r2SCAN ΔSCF on r2SCAN+rVV10 geometries run on uncovered (111) face of copper, O atom (bonded to C, and to 3 Cu of the surface) of intact adsorbed OCH3, θ = 1.14 nm⁻² finished: core-level O 1s binding energy (from the Fermi level, calibrated to one measured line) = 530.91 eV